Computed values

Compound, Symmetry, Method, Result
In₂GeO₂, "Immm, no. 71", DFT-r2SCAN, volume 18 Å³/atom
Mg₃Be₄P₄S, "R-3m, no. 166", r2SCAN+rVV10, bulk modulus 92 GPa